Computed values

V<sub>5</sub>P<sub>3</sub> (P6<sub>3</sub>/mcm) | rev-vdW-DF2 (remark: not checked against measurements) | harmonic free energy of formation at 200 °C (from solid V and black phosphorus): -0.767 eV/atom | harmonic free energy of formation at 300 °C (from solid V and black phosphorus): -0.760 eV/atom | harmonic free energy of formation at 400 °C (from solid V and black phosphorus): -0.753 eV/atom
H<sub>2</sub>O on Si-terminated RhSi(011) in the MnP structure, indexed with b < a < c | rev-vdW-DF2 | shortest bond from adsorbate O to surface Si: 2.01 Å | longest O-H bond length within the adsorbate: 0.99 Å